Task: estimate the MS1 result for monoclinic Ca2LaInSeS3 (Pm, monoclinic).
Answer: alloy formation enthalpy from the P2/m parent compounds Ca2LaInSe4 and Ca2LaInS4 0.514 meV atom⁻¹

Task: estimate the MS1 result for monoclinic Ca2LaInSe3S (Pm, monoclinic).
Answer: alloy formation enthalpy from the P2/m parent compounds Ca2LaInSe4 and Ca2LaInS4 1.813 meV atom⁻¹